DFT results

1. NaCdInBr$_6$ in P312, trigonal: r2SCAN+rVV10 in-plane (ab) electron effective mass 0.43 mₑ, m$_e$*[001] 0.38 mₑ
2. SrPb$_2$(BO$_3$)$_2$ in P$\bar{3}$, trigonal: r2SCAN+rVV10 in-plane (ab) electron effective mass 0.90 mₑ, m$_e$*[001] 5.8 mₑ
3. cobalt chromate in Pnma, orthorhombic: r2SCAN+U electron effective mass along the b axis 2.0 mₑ, m$_e$*[001] 5.2 mₑ
4. MgAl$_2$Se$_4$ in R$\bar{3}$m, rhombohedral: r2SCAN+rVV10 in-plane (ab) electron effective mass 0.18 mₑ, m$_e$*[001] 0.34 mₑ